| Formula | Symmetry | Case | Method | Result |
|---|---|---|---|---|
| InTlSe | C2/m | (100) surface, slab thickness = 16.2 Å | r²SCAN | density of states N(E) averaged over approximately EF ± 0.2 eV 0.097 states/eV per atom |
| CrCoP2 | P21/m | (001) surface, slab thickness = 17.3 Å | PBEsol | density of states N(E) averaged over approximately EF ± 0.2 eV 0.741 states/eV per atom |
| AlInMg | P4/nmm | (100) surface, slab thickness = 10.8 Å | r2SCAN+rVV10 | density of states N(E) averaged over approximately EF ± 0.2 eV 0.502 states/eV per atom |
| Fe4NbHf5 | P4/mmm | - | HSE06 | density of states N(E) averaged over approximately EF ± 0.2 eV 0.268 states/eV per atom |
| In2PdZr | Cmcm | (010) surface, slab thickness = 10.4 Å | r²SCAN | density of states N(E) averaged over approximately EF ± 0.2 eV 0.542 states/eV per atom |
| Ni2ScGe3 | I4/mmm | (001) surface, slab thickness = 11.9 Å | HISS | density of states N(E) averaged over approximately EF ± 0.2 eV 0.449 states/eV per atom |
| Co4Ni | Immm | (001) surface, 6.1 Å film | r²SCAN | density of states N(E) averaged over approximately EF ± 0.2 eV 0.899 states/eV per atom; DOS spin polarization near EF -70.48 %; largest local spin magnetic moment μ_spin 1.968 μB |
| AlSr | R-3m | (11-20) surface, slab thickness = 6.7 Å | LDA | density of states N(E) averaged over approximately EF ± 0.2 eV 0.871 states/eV per atom |
| Zn6HfSc5 | Cmmm | (010) surface, slab thickness = 7.0 Å | r²SCAN | density of states N(E) averaged over approximately EF ± 0.2 eV 0.911 states/eV per atom |
| AlCu2PtSc4 | R-3m | (11-20) surface, slab thickness = 4.6 Å | r²SCAN | density of states N(E) averaged over approximately EF ± 0.2 eV 0.989 states/eV per atom |
| BaCu | R-3m | (11-20) surface, 8.7 Å film | SG4 | density of states N(E) averaged over approximately EF ± 0.2 eV 0.746 states/eV per atom |
| CuAgScY | P4mm | (110) surface, slab thickness = 7.2 Å | vdW-DF-cx | density of states N(E) averaged over approximately EF ± 0.2 eV 0.876 states/eV per atom |
| AlRu4Ti3 | I4/mmm | (100) surface, slab thickness = 6.4 Å | HSE06 | density of states N(E) averaged over approximately EF ± 0.2 eV 0.462 states/eV per atom |
| NiTi2 | Cmcm | (110) surface, slab thickness = 8.5 Å | LDA | density of states N(E) averaged over approximately EF ± 0.2 eV 1.432 states/eV per atom |
| Co2Ir2Ru | P-3m1 | (10-10) surface, slab thickness = 4.6 Å | PBEsol | density of states N(E) averaged over approximately EF ± 0.2 eV 1.450 states/eV per atom; DOS spin polarization near EF -35.63 %; largest local spin magnetic moment μ_spin 1.861 μB |
| CuAu2 | - | (001) slab, ~11 Å thick, outermost Au replaced by Zn | PBEsol | density of states N(E) averaged over approximately EF ± 0.2 eV 0.308 states/eV per atom |
| Ni7Zn3 | C2/m | - | PBEsol | density of states N(E) averaged over approximately EF ± 0.2 eV 0.960 states/eV per atom; DOS spin polarization near EF -33.06 %; largest local spin magnetic moment μ_spin 0.311 μB |
| PdRhLaP2 | - | (100) slab, around 8 Å in thickness, indices relative to the ordered structure's axes, outermost La exchanged for Y | HSE06 | density of states N(E) averaged over approximately EF ± 0.2 eV 0.450 states/eV per atom |
| CuAu2Sc3 | P4/mmm | (110) surface, slab thickness = 4.7 Å | HSE12s | density of states N(E) averaged over approximately EF ± 0.2 eV 0.645 states/eV per atom |
| Mg2YGa4 | C2/c | (100) surface, 8.1 Å film | PBEsol | density of states N(E) averaged over approximately EF ± 0.2 eV 0.639 states/eV per atom |
| SrZn2InGa | Imm2 | (100) surface, 8.7 Å film | r²SCAN | density of states N(E) averaged over approximately EF ± 0.2 eV 0.407 states/eV per atom |
| Pt3SrBa3 | R-3 | (11-20) surface, slab thickness = 9.3 Å | HSE06 | density of states N(E) averaged over approximately EF ± 0.2 eV 0.426 states/eV per atom |
| CuO2 | R-3m | nanosheet, 2-layer stack | LDA+U | density of states N(E) averaged over approximately EF ± 0.2 eV 1.162 states/eV per atom |
| CoPtNi2Al4 | P4mm | - | HSE06 | density of states N(E) averaged over approximately EF ± 0.2 eV 0.277 states/eV per atom; DOS spin polarization near EF -5.00 %; largest local spin magnetic moment μ_spin 1.375 μB |